| compound | space group | system | functional | remark | result |
|---|---|---|---|---|---|
| La2MgPd2(201) slab | P4/mbm | - | r²SCAN | - | specific surface energy 0.91 J/m^2 |
| WTe2 | Pmn2_1 | - | r²SCAN+rVV10 | - | volume per atom 26.3 Å³/atom |
| ThTeF2 | P4/nmm | - | r²SCAN+D4 | - | formation energy -3.34 eV per atom |
| Y2PtO2 | P-3m1 | - | r²SCAN | - | volume per atom 17.0 Å³/atom |
| ZnTe with P impurities at 10^19.42 cm⁻³, grown at 1000 °C under conditions corresponding to 0.4 on a scale from anion-poor (0) to anion-rich (1) | - | - | Our DFT code (r²SCAN) | - | common logarithm of the number of holes per cubic centimeter 19.42; thermal ionisation energy of the acceptor 0.0447 eV; log10 of the compensating charge density in cm⁻³ 13.54; chemical-potential supersaturation -0.462 eV |
| ZnSc2Al2O7 | Pm | - | r²SCAN | - | volume per atom 10.6 Å³/atom |
| LaCo2B2 | I4/mmm | (001) surface, no spin | r²SCAN | - | specific surface energy 1.59 J/m^2 |
| CrTh2N3 | Immm | - | r²SCAN+rVV10 | - | formation energy -1.68 eV per atom |
| HfRhPd2 | P4/mmm | - | r²SCAN | - | crystallographic density D_x 13.24 g cm⁻³; energy relative to the most stable decomposition products 29 meV/atom; cohesive energy 5.82 eV per atom; density of states at the Fermi level 0.73 per eV per atom |
| FePS | P21/c | - | r²SCAN | - | weighted surface energy of the Wulff shape 1.26 J/m^2; percentage of total facet area from the dominant form in the equilibrium morphology 42 %; flatness of the equilibrium crystal habit 1.56; elongation of the Wulff polyhedron 1.13; equilibrium morphology sphericity 0.83; E_form (5 nm NP) -0.348 eV per atom |
| crystal of GaSb with zinc doping of 10^20.02 per cm³, thermally annealed at 400 °C following 700 °C growth at anion share 0.95 under hydrogen at 10^−1 bar | - | - | VASP (PBEsol with hybrid band edges) | in holes, at the solubility limit | log₁₀ of the upper limit on doping in cm⁻³ 20.47 |
| Cs2PdPt2Se4 | Fmmm | - | r²SCAN+rVV10 | - | net magnetic moment μ 0.00 μB per atom |
| NaYMgCl6 | C2 | - | r²SCAN+rVV10 | - | formation energy -2.40 eV per atom |
| PbThI6 | P-31c | H interstitial defect | the study of a defect (r²SCAN+rVV10, against HSE06's band edges) | - | defect formation energy at mid-gap under the most favorable growth conditions 1.82 eV |
| WSe2, doped with 10^20.6 cm⁻³ Ta, grown at 950 °C with anion share 0.8 | - | - | VASP (PBEsol) | in holes, at the solubility limit | log₁₀ of the upper limit on doping in cm⁻³ 20.98 |
| Rh2BeH2(001) slab | I4/mmm | - | PBE | - | specific surface energy 1.42 J/m^2 |